Relaxed structures from a DFT study of Fe on Si's site at the C core of the 90° Shockley partial in SiC (F-43m)

They can include metastable forms and reference structures, such as a clean host or a free molecule. Learned potentials proposed many of the starting structures, and made any amorphous part.

The defect in the perfect supercell (C288FeSi287, charge -2, net moment 4 μB), relaxed in r2SCAN:
576
Lattice="16.0065 -15.0911 0 16.0065 15.0911 0 0 0 12.3218" pbc="T T T"
C 16.007 -13.205 0
Si 17.784 -12.577 0
C 12.449 -10.688 0
C 17.783 -10.691 0.001
Si 14.228 -10.061 0
Si 19.563 -10.062 0
C 8.892 -8.174 0
C 14.227 -8.175 0
C 19.559 -8.177 0.001
Si 10.671 -7.546 0
Si 16.006 -7.547 0.001
C 10.671 -5.659 0
C 16.004 -5.66 0.001
C 21.324 -5.66 0.011
Si 7.114 -5.03 0
Si 12.449 -5.031 0
Si 17.784 -5.032 0.001
C 7.114 -3.144 0
C 12.45 -3.145 0
C 17.784 -3.145 0.001
C 23.119 -3.144 0.001
C 28.458 -3.145 -0.001
Si 3.556 -2.516 0
Si 8.893 -2.515 0
Si 14.229 -2.517 0
Si 19.566 -2.518 0
C 3.557 -0.63 0
C 8.893 -0.63 0
C 14.229 -0.631 0
C 19.564 -0.63 0
C 24.893 -0.613 0.01
C 30.237 -0.629 0
Si 5.335 -0.001 0
Si 10.671 0 0
Si 16.008 -0.001 0
Si 21.345 -0.002 0
C 5.335 1.884 0.001
C 10.672 1.884 0.001
C 16.007 1.885 0
C 21.342 1.886 0
C 26.677 1.89 0
Si 7.114 2.515 0.001
Si 12.45 2.514 0
Si 17.786 2.514 0
Si 23.121 2.516 0
Si 28.455 2.515 -0.001
C 7.114 4.398 0.001
C 12.451 4.397 0
C 17.786 4.401 0
C 23.12 4.404 0
Si 8.893 5.034 0.001
Si 14.227 5.031 0
Si 19.564 5.03 0
Si 24.899 5.03 0
C 8.892 6.913 0.001
C 14.229 6.915 0
C 19.564 6.916 0
Si 16.005 7.545 0
Si 21.342 7.546 0
Si 10.675 7.55 0.007
C 16.01 9.431 0
C 21.343 9.432 0
Si 12.445 10.053 0.006
Si 17.785 10.06 -0.001
C 17.786 11.946 0
Si 14.223 12.572 -0.001
Si 16.005 15.089 0
C 10.724 9.391 0.092
Si 15.116 -12.578 1.54
C 15.116 -10.691 1.54
C 20.452 -10.691 1.541
Si 11.56 -10.061 1.54
Si 16.895 -10.062 1.54
C 11.559 -8.174 1.54
C 16.893 -8.176 1.541
C 22.231 -8.175 1.54
Si 8.003 -7.545 1.54
Si 13.338 -7.547 1.54
Si 18.673 -7.546 1.541
C 8.004 -5.659 1.54
C 13.338 -5.66 1.541
C 18.666 -5.66 1.544
C 24.008 -5.66 1.542
Si 9.782 -5.031 1.54
Si 15.117 -5.032 1.541
Si 20.447 -5.032 1.543
Si 25.797 -5.038 1.537
C 4.447 -3.144 1.54
C 9.782 -3.145 1.54
C 15.117 -3.146 1.541
C 20.451 -3.144 1.542
C 25.787 -3.144 1.54
Si 6.225 -2.515 1.54
Si 11.561 -2.516 1.541
Si 16.897 -2.517 1.541
Si 22.234 -2.518 1.537
Si 27.564 -2.521 1.536
C 0.89 -0.629 1.54
C 6.225 -0.63 1.541
C 11.561 -0.631 1.541
C 16.896 -0.63 1.54
C 22.23 -0.628 1.542
C 27.566 -0.629 1.54
Si 2.667 -0.001 1.54
Si 8.004 0 1.541
Si 13.34 -0.002 1.54
Si 18.676 -0.002 1.54
Si 24.009 0.005 1.542
Si 29.343 -0.003 1.539
C 2.668 1.885 1.54
C 8.004 1.884 1.541
C 13.34 1.883 1.54
C 18.675 1.885 1.54
C 24.007 1.893 1.543
C 29.345 1.886 1.54
Si 4.447 2.515 1.54
Si 9.783 2.515 1.541
Si 15.118 2.514 1.54
Si 20.453 2.514 1.54
Si 25.787 2.515 1.54
C 9.783 4.397 1.541
C 15.118 4.399 1.54
C 20.453 4.401 1.54
C 25.788 4.403 1.54
Si 6.226 5.032 1.54
Si 11.564 5.025 1.544
Si 16.896 5.03 1.54
Si 22.231 5.031 1.54
C 11.568 6.898 1.548
C 16.898 6.915 1.54
C 22.231 6.918 1.54
Si 8.006 7.548 1.537
Si 13.338 7.545 1.542
Si 18.674 7.545 1.54
C 13.357 9.431 1.548
C 18.677 9.431 1.54
Si 15.122 10.058 1.544
Si 20.453 10.06 1.54
C 15.12 11.947 1.54
Si 16.895 12.575 1.54
C 16.006 -13.206 3.08
Si 17.785 -12.577 3.08
C 12.449 -10.69 3.08
C 17.785 -10.691 3.081
Si 14.227 -10.062 3.081
Si 19.564 -10.061 3.081
C 8.892 -8.174 3.08
C 14.226 -8.175 3.081
C 19.562 -8.175 3.081
Si 10.67 -7.546 3.08
Si 16.006 -7.547 3.081
Si 21.344 -7.545 3.08
C 10.67 -5.66 3.081
C 16.003 -5.66 3.082
C 21.339 -5.659 3.082
Si 7.114 -5.03 3.08
Si 12.449 -5.031 3.081
Si 17.782 -5.032 3.082
Si 23.123 -5.033 3.078
C 7.115 -3.144 3.08
C 12.449 -3.145 3.081
C 17.784 -3.145 3.081
C 23.119 -3.144 3.081
C 28.456 -3.146 3.08
Si 3.557 -2.515 3.08
Si 8.893 -2.515 3.081
Si 14.228 -2.517 3.081
Si 19.564 -2.517 3.081
Si 24.901 -2.518 3.077
C 3.558 -0.629 3.081
C 8.893 -0.63 3.081
C 14.229 -0.632 3.08
C 19.562 -0.629 3.081
C 24.897 -0.628 3.081
C 30.235 -0.63 3.08
Si 5.336 0 3.081
Si 10.672 -0.001 3.081
Si 16.007 -0.002 3.08
Si 21.343 -0.002 3.08
Si 26.676 -0.003 3.079
C 5.336 1.886 3.081
C 10.672 1.883 3.081
C 16.007 1.884 3.08
C 21.341 1.887 3.081
C 26.677 1.886 3.08
Si 7.115 2.516 3.081
Si 12.452 2.511 3.082
Si 17.785 2.514 3.08
Si 23.119 2.517 3.081
Si 28.455 2.513 3.08
C 7.115 4.401 3.081
C 12.453 4.392 3.084
C 17.786 4.4 3.08
C 23.119 4.404 3.081
Si 8.895 5.032 3.08
Si 14.229 5.028 3.081
Si 19.564 5.03 3.08
Si 24.898 5.03 3.08
C 8.894 6.916 3.081
C 14.233 6.913 3.082
C 19.565 6.916 3.08
Si 10.675 7.546 3.08
Si 16.008 7.544 3.081
Si 21.342 7.546 3.08
C 10.671 9.431 3.093
C 16.015 9.431 3.083
C 21.344 9.432 3.08
Si 12.45 10.056 3.08
Si 17.788 10.06 3.081
C 17.787 11.947 3.08
Si 14.226 12.572 3.079
Si 16.005 15.089 3.08
Si 15.116 -12.578 4.621
C 15.117 -10.691 4.621
C 20.453 -10.69 4.621
Si 11.559 -10.062 4.621
Si 16.895 -10.062 4.621
C 11.559 -8.175 4.621
C 16.895 -8.175 4.621
C 22.231 -8.175 4.621
Si 8.003 -7.545 4.621
Si 13.338 -7.547 4.621
Si 18.675 -7.546 4.621
C 8.004 -5.659 4.621
C 13.336 -5.66 4.621
C 18.672 -5.66 4.621
C 24.008 -5.659 4.621
Si 9.782 -5.031 4.621
Si 15.115 -5.032 4.621
Si 20.454 -5.032 4.621
Si 25.791 -5.033 4.621
C 4.448 -3.144 4.621
C 9.782 -3.145 4.621
C 15.116 -3.146 4.621
C 20.452 -3.144 4.621
C 25.787 -3.143 4.62
Si 6.225 -2.515 4.621
Si 11.561 -2.516 4.621
Si 16.896 -2.516 4.621
Si 22.233 -2.518 4.621
Si 27.565 -2.52 4.62
C 0.89 -0.63 4.62
C 6.226 -0.629 4.621
C 11.561 -0.631 4.621
C 16.895 -0.63 4.621
C 22.23 -0.629 4.621
C 27.566 -0.63 4.62
Si 2.667 -0.001 4.621
Si 8.004 0 4.621
Si 13.34 -0.003 4.621
Si 18.674 -0.001 4.621
Si 24.01 -0.002 4.62
Si 29.344 -0.003 4.62
C 2.668 1.886 4.621
C 8.004 1.886 4.621
C 13.341 1.88 4.621
C 18.674 1.886 4.621
C 24.008 1.888 4.62
C 29.345 1.885 4.62
Si 4.447 2.516 4.621
Si 9.783 2.516 4.621
Si 15.118 2.513 4.621
Si 20.453 2.515 4.621
Si 25.787 2.514 4.62
C 9.783 4.4 4.621
C 15.12 4.398 4.621
C 20.453 4.402 4.62
C 25.787 4.402 4.62
Si 6.226 5.032 4.621
Si 11.563 5.028 4.621
Si 16.897 5.029 4.621
Si 22.23 5.032 4.62
C 11.564 6.912 4.621
C 16.9 6.915 4.62
C 22.231 6.918 4.62
Si 8.007 7.547 4.621
Si 13.34 7.544 4.621
Si 18.676 7.545 4.62
C 13.344 9.429 4.621
C 18.68 9.431 4.62
Si 15.119 10.058 4.62
Si 20.455 10.061 4.62
C 15.119 11.946 4.62
Si 16.895 12.574 4.62
C 10.671 9.431 6.149
C 16.006 -13.206 6.161
Si 17.785 -12.577 6.161
C 12.449 -10.69 6.161
C 17.785 -10.691 6.161
Si 14.227 -10.062 6.161
Si 19.564 -10.061 6.162
C 8.892 -8.174 6.161
C 14.226 -8.175 6.161
C 19.563 -8.175 6.161
Si 10.67 -7.546 6.161
Si 16.005 -7.547 6.161
Si 21.344 -7.545 6.163
C 10.67 -5.66 6.161
C 16.003 -5.66 6.16
C 21.34 -5.659 6.161
Si 7.114 -5.03 6.161
Si 12.449 -5.031 6.161
Si 17.782 -5.032 6.16
Si 23.123 -5.032 6.165
C 7.115 -3.144 6.161
C 12.449 -3.145 6.161
C 17.784 -3.145 6.161
C 23.119 -3.144 6.161
C 28.457 -3.146 6.161
Si 3.557 -2.515 6.161
Si 8.893 -2.515 6.161
Si 14.228 -2.517 6.162
Si 19.564 -2.517 6.161
Si 24.901 -2.518 6.164
C 3.558 -0.629 6.161
C 8.893 -0.63 6.161
C 14.229 -0.632 6.162
C 19.562 -0.629 6.161
C 24.897 -0.627 6.16
C 30.235 -0.63 6.161
Si 5.336 0 6.161
Si 10.672 -0.001 6.161
Si 16.007 -0.002 6.162
Si 21.343 -0.002 6.161
Si 26.676 -0.003 6.162
C 5.336 1.886 6.161
C 10.672 1.884 6.161
C 16.007 1.884 6.162
C 21.341 1.887 6.16
C 26.677 1.886 6.16
Si 7.115 2.516 6.162
Si 12.452 2.511 6.16
Si 17.786 2.514 6.161
Si 23.12 2.517 6.159
Si 28.455 2.513 6.161
C 7.115 4.401 6.162
C 12.454 4.393 6.159
C 17.786 4.4 6.161
C 23.119 4.404 6.16
Si 8.895 5.032 6.162
Si 14.229 5.028 6.16
Si 19.564 5.03 6.161
Si 24.898 5.03 6.16
C 8.894 6.916 6.162
C 14.233 6.913 6.16
C 19.565 6.916 6.161
Si 10.675 7.546 6.162
Si 16.008 7.544 6.16
Si 21.342 7.546 6.161
C 16.016 9.431 6.158
C 21.344 9.432 6.161
Si 12.45 10.056 6.162
Si 17.788 10.06 6.159
C 17.787 11.947 6.16
Si 14.226 12.572 6.161
Si 16.005 15.089 6.161
Si 15.116 -12.578 7.701
C 15.116 -10.691 7.701
C 20.453 -10.691 7.702
Si 11.56 -10.061 7.701
Si 16.895 -10.062 7.702
C 11.559 -8.174 7.701
C 16.893 -8.176 7.701
C 22.231 -8.175 7.702
Si 8.003 -7.545 7.701
Si 13.338 -7.547 7.701
Si 18.673 -7.546 7.702
C 8.004 -5.659 7.701
C 13.338 -5.66 7.701
C 18.667 -5.66 7.698
C 24.009 -5.659 7.701
Si 9.782 -5.031 7.701
Si 15.117 -5.032 7.702
Si 20.447 -5.032 7.7
Si 25.797 -5.037 7.704
C 4.447 -3.144 7.701
C 9.782 -3.145 7.702
C 15.117 -3.146 7.702
C 20.451 -3.144 7.7
C 25.788 -3.143 7.7
Si 6.225 -2.515 7.701
Si 11.561 -2.516 7.702
Si 16.897 -2.517 7.702
Si 22.234 -2.518 7.704
Si 27.564 -2.52 7.705
C 0.891 -0.629 7.701
C 6.225 -0.63 7.701
C 11.561 -0.631 7.702
C 16.896 -0.63 7.702
C 22.23 -0.628 7.699
C 27.566 -0.629 7.701
Si 2.667 -0.001 7.701
Si 8.004 0 7.701
Si 13.34 -0.002 7.702
Si 18.676 -0.002 7.702
Si 24.008 0.005 7.699
Si 29.343 -0.003 7.702
C 2.668 1.886 7.701
C 8.004 1.884 7.701
C 13.34 1.883 7.702
C 18.675 1.885 7.702
C 24.007 1.893 7.697
C 29.345 1.886 7.701
Si 4.447 2.515 7.702
Si 9.783 2.516 7.702
Si 15.118 2.514 7.702
Si 20.453 2.514 7.701
Si 25.787 2.515 7.701
C 9.783 4.398 7.701
C 15.119 4.399 7.702
C 20.453 4.401 7.701
C 25.788 4.403 7.7
Si 6.226 5.032 7.703
Si 11.564 5.025 7.698
Si 16.896 5.03 7.701
Si 22.231 5.031 7.701
C 11.567 6.899 7.693
C 16.898 6.916 7.701
C 22.231 6.918 7.701
Si 8.007 7.549 7.706
Si 13.339 7.545 7.699
Si 18.674 7.545 7.701
C 13.358 9.431 7.693
C 18.677 9.431 7.701
Si 15.123 10.058 7.697
Si 20.453 10.06 7.701
C 15.12 11.947 7.7
Si 16.895 12.575 7.701
C 10.726 9.394 9.15
C 16.007 -13.205 9.241
Si 17.784 -12.577 9.242
C 12.449 -10.688 9.241
C 17.784 -10.691 9.242
Si 14.227 -10.061 9.242
Si 19.563 -10.062 9.242
C 8.892 -8.174 9.241
C 14.227 -8.175 9.241
C 19.559 -8.177 9.241
Si 10.671 -7.546 9.241
Si 16.006 -7.547 9.242
Si 21.341 -7.546 9.244
C 10.671 -5.659 9.242
C 16.004 -5.66 9.242
C 21.324 -5.66 9.232
Si 7.114 -5.03 9.242
Si 12.449 -5.031 9.242
Si 17.784 -5.032 9.242
Si 23.117 -5.037 9.25
C 7.115 -3.144 9.242
C 12.45 -3.145 9.242
C 17.784 -3.145 9.242
C 23.119 -3.144 9.24
C 28.458 -3.144 9.241
Si 3.556 -2.516 9.241
Si 8.893 -2.515 9.242
Si 14.229 -2.517 9.242
Si 19.566 -2.518 9.242
Si 24.904 -2.51 9.248
C 3.558 -0.63 9.241
C 8.893 -0.63 9.242
C 14.229 -0.631 9.242
C 19.564 -0.63 9.242
C 24.892 -0.612 9.231
C 30.237 -0.628 9.241
Si -0.001 -0.002 9.241
Si 5.335 -0.001 9.242
Si 10.671 0 9.242
Si 16.008 -0.001 9.242
Si 21.345 -0.002 9.242
Si 26.676 0 9.243
C 5.335 1.884 9.242
C 10.672 1.884 9.242
C 16.007 1.885 9.242
C 21.342 1.886 9.241
C 26.677 1.89 9.24
Si 7.115 2.515 9.242
Si 12.45 2.515 9.242
Si 17.786 2.514 9.242
Si 23.121 2.516 9.241
Si 28.456 2.515 9.242
C 7.114 4.398 9.242
C 12.451 4.397 9.242
C 17.786 4.401 9.242
C 23.12 4.404 9.241
Si 8.893 5.035 9.242
Si 14.227 5.031 9.242
Si 19.564 5.03 9.241
Si 24.899 5.031 9.241
C 8.893 6.914 9.242
C 14.229 6.915 9.241
C 19.564 6.916 9.241
Si 16.005 7.546 9.241
Si 21.342 7.546 9.241
Si 10.676 7.551 9.235
C 16.01 9.431 9.241
C 21.343 9.432 9.241
Si 12.446 10.054 9.235
Si 17.785 10.06 9.241
C 17.786 11.947 9.241
Si 14.223 12.573 9.241
Si 15.118 -12.575 10.781
C 15.118 -10.688 10.782
C 20.448 -10.697 10.782
Si 11.56 -10.061 10.781
Si 16.896 -10.061 10.782
C 11.56 -8.174 10.782
C 16.894 -8.175 10.782
C 22.22 -8.192 10.782
Si 8.003 -7.545 10.781
Si 13.338 -7.546 10.782
Si 18.674 -7.547 10.782
Si 24.002 -7.54 10.783
C 8.004 -5.659 10.782
C 13.338 -5.66 10.782
C 18.669 -5.661 10.782
C 23.9 -5.7 10.784
Si 9.782 -5.031 10.782
Si 15.117 -5.032 10.782
Si 20.453 -5.034 10.782
Fe 25.788 -5.03 10.781
C 4.447 -3.144 10.781
C 9.782 -3.145 10.782
C 15.117 -3.146 10.782
C 20.452 -3.145 10.782
C 25.789 -3.028 10.78
Si 6.225 -2.515 10.782
Si 11.561 -2.516 10.782
Si 16.897 -2.517 10.782
Si 22.237 -2.52 10.782
Si 27.558 -2.511 10.781
C 0.89 -0.63 10.781
C 6.225 -0.63 10.782
C 11.561 -0.63 10.782
C 16.896 -0.63 10.782
C 22.231 -0.629 10.782
C 27.579 -0.613 10.782
Si 2.666 -0.002 10.782
Si 8.004 0 10.782
Si 13.34 -0.001 10.782
Si 18.676 -0.002 10.782
Si 24.012 0 10.781
Si 29.347 0.005 10.781
C 2.666 1.883 10.782
C 8.004 1.885 10.782
C 13.34 1.883 10.782
C 18.675 1.885 10.782
C 24.009 1.891 10.781
C 29.349 1.892 10.781
Si 4.444 2.512 10.782
Si 9.782 2.517 10.782
Si 15.117 2.515 10.782
Si 20.454 2.514 10.781
Si 25.788 2.515 10.781
C 9.782 4.399 10.782
C 15.118 4.4 10.782
C 20.453 4.401 10.781
C 25.788 4.404 10.781
Si 6.22 5.025 10.782
Si 11.56 5.034 10.782
Si 16.895 5.03 10.782
Si 22.231 5.031 10.781
C 11.561 6.913 10.782
C 16.897 6.916 10.781
C 22.231 6.918 10.781
Si 13.334 7.548 10.782
Si 18.674 7.545 10.781
C 13.342 9.431 10.781
C 18.677 9.431 10.781
Si 15.113 10.058 10.781
Si 20.453 10.06 10.781
C 15.118 11.946 10.781
Si 16.893 12.574 10.781
Si 21.341 -7.545 12.32
Si 23.117 -5.038 12.315
Si 24.904 -2.511 12.314
Si 26.676 0 12.32
